With PBEsol ΔSCF on r2SCAN+rVV10 geometries, we obtain for a surface Hf atom (bonded to 6 O, and to F of the adsorbate; 1.4 Å below the adsorbate-free surface's top heavy atom; one of 2 alike) beside intact adsorbed SiF4 on bare monoclinic HfO2(-111) (coverage 0.76 per nm²) (remark: its lab check passed, but had no case like this; its calibration, in a metal, may not carry over; at best metastable, as a reacted form is lower; less sure for a transition metal in a compound) a Hf 4f7/2 core-level binding energy (CLBE, from the surface's pre-adsorption vacuum level, aligned to one measured peak) of 21.46 eV.